Simulation summary

VPd2Au (space group Cmcm, no. 63) | r2SCAN (remark: not the ground state) | mass per unit volume: 12.52 g/cm3 | mean distance to the closest neighbouring atom: 2.729 Å | a-axis length: 5.601 Å | lattice parameter b: 9.545 Å | cell parameter along the c axis: 4.571 Å | minimum Au–neighbor distance d_min: 2.743 Å
ScPt2Zn2 (space group P4/mmm, no. 123) | PBEsol | mass per unit volume: 11.42 g/cm3 | mean distance to the closest neighbouring atom: 2.630 Å | a-axis length: 3.629 Å | cell parameter along the c axis: 6.245 Å | mean Sc-site bond distance (CN = 16): 3.245 Å